Computed values

Crystal & Symmetry & Case & Theory & Remark & Result \\
\hline
HfNbN2 & Pmm2 & - & DFT (LDA) & - & electronic DOS in a window of about ±0.2 eV centered on the Fermi energy 0.543 states/eV per atom; ⟨v_F⟩ 3.343 10⁵ m/s \\
InGa2AlP4 & C2/m & - & DFT-PBEsol & - & electronic DOS in a window of about ±0.2 eV centered on the Fermi energy 0.335 states/eV per atom \\
tetragonal HfAs & P4/nmm, tetragonal & - & AM05 & - & electronic DOS in a window of about ±0.2 eV centered on the Fermi energy 0.410 states/eV per atom; ⟨v_F⟩ 6.552 10⁵ m/s \\
Ba2Co3S5 & Cmmm & - & DFT-PBEsol & not the ground state; doubtful: it relaxed to a cell whose proportions differ from the given one's by over 8% & electronic DOS in a window of about ±0.2 eV centered on the Fermi energy 0.769 states/eV per atom; spin polarisation of the electronic states near the Fermi level -54.55 %; largest on-site spin moment 1.191 μ_B \\
SrPt2B2C & I4/mmm & - & r²SCAN+rVV10 & - & electronic DOS in a window of about ±0.2 eV centered on the Fermi energy 0.134 states/eV per atom \\
tetragonal ZrSn2Ga & I4/mmm, tetragonal & - & DFT-PBEsol & - & electronic DOS in a window of about ±0.2 eV centered on the Fermi energy 0.684 states/eV per atom; ⟨v_F⟩ 4.380 10⁵ m/s; C11 90.84 GPa; C12 101.8 GPa; C13 68.35 GPa; C33 124.8 GPa \\
Hf2CSe & R3m & - & DFT-r2SCAN & - & electronic DOS in a window of about ±0.2 eV centered on the Fermi energy 0.121 states/eV per atom; unscreened plasma energy averaged over polarisation directions 2.110 eV; intraband plasma energy for polarisation parallel to the basal plane 2.267 eV; intraband plasma frequency ω_p (E ∥ c) 1.755 eV; directionally averaged resistivity–mean free path product 50.37 10⁻¹⁶ Ω m²; resistivity–mean free path product in the basal plane 45.01 10⁻¹⁶ Ω m² \\
tetragonal MnPb2 & I4/mcm, tetragonal & [110]–[001] shear strain: +4.5% & DFT-r2SCAN & - & electronic DOS in a window of about ±0.2 eV centered on the Fermi energy 0.523 states/eV per atom; largest on-site spin moment 4.195 μ_B; ΔE vs. the undeformed cell 2.886 meV atom⁻¹; shearing stress 0.863 GPa \\
trigonal TaWNb2C4 & P3m1, trigonal & - & AM05 & - & electronic DOS in a window of about ±0.2 eV centered on the Fermi energy 0.660 states/eV per atom \\
monoclinic BaZnSn & C2/m, monoclinic & - & optB88-vdW & - & electronic DOS in a window of about ±0.2 eV centered on the Fermi energy 0.167 states/eV per atom \\
hexagonal Cu6AuAl & P-6m2, hexagonal & - & r²SCAN+D4 & doubtful & electronic DOS in a window of about ±0.2 eV centered on the Fermi energy 0.235 states/eV per atom \\
V4MoC4 & I4/m & - & DFT-HSE06 & - & electronic DOS in a window of about ±0.2 eV centered on the Fermi energy 0.350 states/eV per atom; Hill shear modulus 183.8 GPa; Hill Young's modulus E_H 447.1 GPa; C11 471.2 GPa; C12 91.16 GPa; C13 161.4 GPa \\
tetragonal V3NbRu2 & P4/mmm, tetragonal & - & WC & - & electronic DOS in a window of about ±0.2 eV centered on the Fermi energy 1.160 states/eV per atom \\
tetragonal AuPd2Sn & P4/mmm, tetragonal & with the lattice vectors of AuAg2Sn & DFT-HSE06 & - & electronic DOS in a window of about ±0.2 eV centered on the Fermi energy 0.415 states/eV per atom; ⟨v_F⟩ 6.397 10⁵ m/s \\
hexagonal YHfPt4Si2 & P-6m2, hexagonal & with the lattice vectors of YHfPt4Ga2 & DFT-PBEsol & - & electronic DOS in a window of about ±0.2 eV centered on the Fermi energy 0.187 states/eV per atom \\
CoNiZnGe & I-4m2 & - & DFT-HSE06 & - & electronic DOS in a window of about ±0.2 eV centered on the Fermi energy 0.254 states/eV per atom; ⟨v_F⟩ 7.751 10⁵ m/s \\
monoclinic Sr6AsN & C2/m, monoclinic & -1% [100] uniaxial strain & r²SCAN+D3(BJ)-ATM & - & electronic DOS in a window of about ±0.2 eV centered on the Fermi energy 0.761 states/eV per atom; ΔE vs. the undeformed cell 0.486 meV atom⁻¹; σ (uniaxial, tension positive) -0.341 GPa \\
La2Rh3Au & R-3m & on the lattice of La2Rh3Ni & DFT-r2SCAN & - & electronic DOS in a window of about ±0.2 eV centered on the Fermi energy 0.569 states/eV per atom; unscreened plasma energy averaged over polarisation directions 3.975 eV; intraband plasma energy for polarisation parallel to the basal plane 3.963 eV; intraband plasma frequency ω_p (E ∥ c) 3.999 eV; directionally averaged resistivity–mean free path product 13.75 10⁻¹⁶ Ω m²; resistivity–mean free path product in the basal plane 13.68 10⁻¹⁶ Ω m² \\
rhombohedral Zr2VAl3 & R-3m, rhombohedral & - & AM05 & - & electronic DOS in a window of about ±0.2 eV centered on the Fermi energy 1.023 states/eV per atom; largest on-site spin moment 0.000 μ_B \\
tetragonal HfNiGa & I4mm, tetragonal & - & optPBE-vdW & - & electronic DOS in a window of about ±0.2 eV centered on the Fermi energy 0.789 states/eV per atom; ⟨v_F⟩ 3.652 10⁵ m/s; unscreened plasma energy averaged over polarisation directions 4.654 eV; intraband plasma energy for polarisation parallel to the basal plane 4.776 eV; intraband plasma frequency ω_p (E ∥ c) 4.401 eV; directionally averaged resistivity–mean free path product 9.381 10⁻¹⁶ Ω m² \\
tetragonal ScNb2Mn3 & P4/mmm, tetragonal & - & HSE12s & doubtful: the run may have ended in a false, metastable or unconverged electronic or spin state & electronic DOS in a window of about ±0.2 eV centered on the Fermi energy 0.430 states/eV per atom; spin polarisation of the electronic states near the Fermi level -45.01 %; largest on-site spin moment 4.357 μ_B \\
cubic MgSc3N & Pm-3m, cubic & - & WC & - & electronic DOS in a window of about ±0.2 eV centered on the Fermi energy 1.159 states/eV per atom \\
rhombohedral Ga3Al2N4P & R3m, rhombohedral & biaxially strained by +0.5% in the (10-10) plane & DFT-HSE06 & - & electronic DOS in a window of about ±0.2 eV centered on the Fermi energy 0.049 states/eV per atom; ΔE vs. the undeformed cell 0.702 meV atom⁻¹; average in-plane normal stress (+ tensile, − compressive) 1.678 GPa \\
tetragonal TmBi2O4Br & P4/mmm, tetragonal & - & PBEsol+U & - & electronic DOS in a window of about ±0.2 eV centered on the Fermi energy 0.655 states/eV per atom; spin polarisation of the electronic states near the Fermi level -86.78 %; largest on-site spin moment 1.816 μ_B \\